{"compound": "YAlGe2O7", "space_group": "C2, no. 5", "system": "neutral interstitial oxygen (O_{i}), 33-atom cell, μi = μi(pure element)", "method": "MACE-MPA-0 (machine-learned potential)", "E_form [eV]": 1.17}